Calculated properties

| crystal | case | functional | remark | harmonic frequency ω of the band's lowest-frequency mode [cm⁻¹] | maximum harmonic wavenumber among the band's modes [cm⁻¹] | harmonic wavenumber for polarization perpendicular to the surface [cm⁻¹] | harmonic vibrational frequency (E ∥ surface) [cm⁻¹] |
|---|---|---|---|---|---|---|---|
| α-cristobalite SiO₂(101) surface with 4.9 single silanol groups per nm² | band of the Si-O stretch of OH bonded to Si (mixed with the motion of the slab's own bonds; 3 modes per cell) at the reacting site after the step O-H* + HfBr4 → O-HfBr3* + HBr, 1.6 nm² per periodic cell | r2SCAN+rVV10 | such values missed their lab check in r2SCAN+rVV10; the product may have lower forms | 930 | 988 | 946 | 977 |